Calculated properties

crystal & symmetry & case & theory & remark & result \\
\hline
NiAs-type TiSe & P63/mmc & Ti-site Hf, 1 in 18 & PET-OMat-S (machine-learned potential) & - & energy of substitution 0.2 eV \\
AgPd2W & P4/mmm & neutral Ag vacancy, 32-atom cell, from the pure elements & HSE & doubtful: it includes the strain energy of another functional's geometry & E_form 1.2 eV \\
V2Nb3Ta2N7 & P3m1 & N-site Cl (site 4 of 7), 14.3% Cl & r²SCAN & - & mean distance between the dopant and its 6 nearest neighbours 2.632 Å; relative variation of the volume per atom 15.28 % \\
InZnLaMg & F-43m & Zn-site Hg, 1 in 8 & GGA-PBEsol & - & calculated ε(lowest unoccupied) − ε(highest occupied) 0.000 eV \\
ordered CdSe0.5Te0.5 & Pmc21 & Se-site Sb, 1 in 8 & r²SCAN+D3(BJ)-ATM & - & net spin magnetisation per cell 1 μB; largest atomic spin magnetic moment 0.291 μB \\
Zn5S2SeTe2 & R3m & - & GGA-PBEsol & - & Debye temperature from elastic constants 268.9 K \\
AlGaPAs & Pmm2 & Al-site Hg, 1 in 8 & HSE & doubtful: it includes the strain energy of another functional's geometry & energy of substitution 2.7 eV \\
AlZnCa & Imm2 & (100) slab, 6.8 Å film & BLYP & doubtful: it includes the strain energy of another functional's geometry & γ_surf 0.8 J m-2 \\
CrCoP2 & P21/m & - & HSE & - & compression modulus 223 GPa \\
Tl5LaS4 & C2/m & (100) slab, 16.6 Å film & r²SCAN & - & γ_surf 0.1 J m-2 \\
Cr2TiHf2N5 & R-3m & neutral Cr-on-Ti antisite, 40-atom cell, from the pure elements & r²SCAN+rVV10 & - & E_form 2.7 eV \\
AlTa2Zr3C2 & P3m1 & - & TM & - & mean density of states in a window of roughly ±0.4 eV centred on E_F 0.636 states/eV per atom \\